DFT results

With DFT (r2SCAN), we obtain for B on Si's site next to Si on Hf's site in HfSiO4 in I41/amd (charge -1) (remark: such values missed their lab check, which had only other elements) an initial-state Hf 4f binding-energy shift from the perfect crystal (one atom 3.2 Å from the defect's centre) of -0.22 eV and an initial-state Hf 4f binding-energy shift from the perfect crystal (one atom 4.0 Å from the defect's centre) of -0.45 eV. With DFT (r2SCAN), we obtain for Ta on Hf's site next to Y on Hf's site in monoclinic HfO2 in P21/c (charge 0) (remark: such values missed their lab check, which had only other elements) an initial-state Hf 4f binding-energy shift from the perfect crystal (one atom 3.1 Å from the defect's centre) of -0.12 eV. Calculations on La at the Hf position adjacent to interstitial H in HfZrO4 in Pc, #7 (ferroelectric orthorhombic phase with alternating (001) planes of Hf and Zr, q = -2) with DFT (r2SCAN) (remark: such values missed their lab check, which had only other elements; the frozen core may make Hf's shifts 10 to 20% too large) yield an initial-state Hf 4f binding-energy shift from the perfect crystal (one atom 2.7 Å from the defect's centre) of -0.16 eV.